RbCl(110) with a TiAl(101) overlayer, fit 4 by r2SCAN+rVV10 (remark: this method failed a lab check: work of separation) -> work per unit area to separate the interface into two free surfaces 0.475 J m-2
Ac(100) contact to Ba$_{3}$P$_{2}$O$_{8}$(0001) by r2SCAN+rVV10 with HSE06 band edges (remark: this method failed a lab check: a barrier's change between two metals on one substrate) -> n-SBH 1.77 eV, p-SBH 5.29 eV
MgO(100) with a V$_{3}$S(110) overlayer by r2SCAN+rVV10 -> shortest interfacial contact distance 2.14 Å, interface dipole barrier 1.56 eV
Fm-3m Ag(111) on P63/mmc Na3As(10-10), fit 2 by r2SCAN+rVV10 with HSE06 band edges (remark: this method failed a lab check: a barrier's change between two metals on one substrate) -> n-SBH -0.140 eV, p-SBH 0.856 eV
Ta(110) contact to monoclinic Ga$_{2}$O$_{3}$(100) by r2SCAN+rVV10 with HSE06 band edges (remark: this method failed a lab check: a barrier's change between two metals on one substrate) -> n-SBH 0.0788 eV, p-SBH 4.09 eV
RbNdO$_{2}$(10$\bar{1}$4) with a Mo(110) overlayer, fit 2 by r2SCAN+rVV10 -> shortest interfacial contact distance 1.98 Å, interface dipole barrier 3.84 eV
junction between GaAs and In$_{0.125}$Al$_{0.1875}$Ga$_{0.6875}$As$_{0.75}$Sb$_{0.25}$, (001) orientation, at the in-plane lattice constant of GaAs by HSE06 + SOC -> CBM of In$_{0.125}$Al$_{0.1875}$Ga$_{0.6875}$As$_{0.75}$Sb$_{0.25}$ relative to GaAs 0.105 eV, VBM of GaAs relative to In$_{0.125}$Al$_{0.1875}$Ga$_{0.6875}$As$_{0.75}$Sb$_{0.25}$ -0.346 eV, calculated band gap E$_{g}$ of GaAs 1.30 eV, calculated band gap E$_{g}$ of In$_{0.125}$Al$_{0.1875}$Ga$_{0.6875}$As$_{0.75}$Sb$_{0.25}$ 1.06 eV
film of AgInS$_{2}$(110) on SnO$_{2}$(100) by r2SCAN+rVV10 with HSE06 band edges -> VBM of AgInS$_{2}$ relative to SnO$_{2}$ 2.52 eV, CBM of AgInS$_{2}$ relative to SnO$_{2}$ 1.12 eV